{"compound": "In₂TeSe", "system": "2D slab, bilayer, parallel stacking, Se above a hollow site", "method": "optB88-vdW", "remark": "doubtful", "ionization energy [eV]": 4.71}
{"compound": "germanium carbide (GeC)", "system": "2D slab, parallel bilayer, C-on-C stacking", "method": "LDA", "ionization energy [eV]": 4.95}
{"compound": "tungsten diselenide (WSe₂)", "system": "2D slab, bilayer, parallel stacking, Se above a hollow site", "method": "r²SCAN", "remark": "doubtful", "ionization energy [eV]": 5.19}
{"compound": "BiSbSe₃", "system": "2D slab, two stacked monolayers, same orientation, selenium above deeper-lying selenium", "method": "r2SCAN+rVV10", "remark": "doubtful", "ionization energy [eV]": 5.47}
{"compound": "indium monotelluride (InTe)", "system": "2D slab, parallel bilayer, Te-on-Te stacking", "method": "r2SCAN+D3(BJ)", "ionization energy [eV]": 5.43}
{"compound": "CdInAlS₄", "system": "2D slab", "method": "r2SCAN+rVV10", "remark": "doubtful", "ionization energy [eV]": 5.44}
{"compound": "ScSbSe₂Te", "system": "2D slab", "method": "PBE+D3(BJ)", "remark": "doubtful", "ionization energy [eV]": 4.59}
{"compound": "Al₂SeS", "system": "2D slab, double layer, interlayer rotation 180°, Se at the S top site", "method": "PBE+D3(BJ)", "remark": "doubtful", "ionization energy [eV]": 5.95}
{"compound": "InGaS₂", "system": "2D slab, bilayer, parallel stacking, S above a hollow site", "method": "PBE+D3", "remark": "doubtful", "ionization energy [eV]": 5.71}
{"compound": "Ge₂SbBiSe₅", "system": "2D slab, bilayer, 180° twist, Se above subsurface Se", "method": "LDA", "remark": "doubtful", "ionization energy [eV]": 5.34}
{"compound": "indium monoselenide (InSe)", "system": "2D slab, bilayer, parallel stacking, Se above a hollow site", "method": "PBE+D3", "ionization energy [eV]": 5.70}
{"compound": "Y2Te2Se", "system": "sheet, two layers, turned 180°, Te over Te", "method": "HSE", "ionization energy [eV]": 6.23}
{"compound": "InGaSe₂", "system": "2D slab", "method": "PBE+D3(BJ)", "remark": "doubtful", "ionization energy [eV]": 5.83}
{"compound": "gallium selenide (GaSe)", "system": "2D slab", "method": "LDA", "ionization energy [eV]": 6.08}
{"compound": "MoSTe", "system": "sheet, two layers, parallel, S over a hollow", "method": "LDA", "remark": "doubtful", "ionization energy [eV]": 3.57}
{"compound": "InGaSSe", "system": "2D slab, bilayer, parallel stacking, Se above a hollow site", "method": "PBE+D3(BJ)", "ionization energy [eV]": 5.84}
{"compound": "platinum diselenide (PtSe₂)", "system": "2D slab, parallel-stacked bilayer, Se on top of Pt", "method": "PBE+rVV10L", "ionization energy [eV]": 5.17}
{"compound": "LuTlPI", "system": "2D slab, parallel-stacked bilayer, Tl on top of I", "method": "vdW-DF-cx", "remark": "doubtful", "ionization energy [eV]": 5.32}
{"compound": "Sb2SSeTe", "system": "sheet, two layers, parallel, Te over Sb", "method": "PBEsol+D3(BJ)", "remark": "doubtful", "ionization energy [eV]": 5.79}
{"compound": "PbBi₂Te₄", "system": "2D slab, bilayer, 180° twist, Te above subsurface Te", "method": "r2SCAN+rVV10", "remark": "doubtful", "ionization energy [eV]": 5.20}
{"compound": "InGaSeTe", "system": "2D slab, double layer, interlayer rotation 180°, Se at the Te top site", "method": "r2SCAN+D3(BJ)", "remark": "doubtful", "ionization energy [eV]": 4.90}
{"compound": "InGaO2", "system": "sheet, two layers, turned 180°, O over a hollow", "method": "HSE03", "remark": "doubtful", "ionization energy [eV]": 7.88}
{"compound": "gallium(II) sulfide (GaS)", "system": "2D slab, parallel bilayer, S-on-S stacking", "method": "PBE+D3(BJ)", "ionization energy [eV]": 6.10}
{"compound": "boron antimonide (BSb)", "system": "2D slab, parallel-stacked bilayer, Sb on top of B", "method": "LDA+SOC", "remark": "doubtful", "ionization energy [eV]": 4.80}